Simulation summary

Crystal; Space group; Theory; Remark; E_mix (ref. Sr2SnO4 and Ca2SnO4, both I4/mmm) [meV atom⁻¹]
SrCaSnO4; Cmcm; rigid-ion Morse (force field); doubtful: the cell and its end members may not have kept one structure; 12.62